* orthorhombic Zn2ZrO4 (space group Pbam, no. 55): DSH calculated bandgap 5.54 eV
* hexagonal Ti3C2V (space group P6_3/mmc, no. 194): HISS calculated bandgap 0.00 eV
* monoclinic Cu2ZnSiSSe3 (space group Cm, no. 8), (001)-plane biaxial strain: +1.6%, cell clamped out of plane: DFT-HSE06 calculated bandgap 1.63 eV
* hexagonal MgAg6Al (space group P-6m2, no. 187): r2SCAN+D3(BJ) calculated bandgap 0.00 eV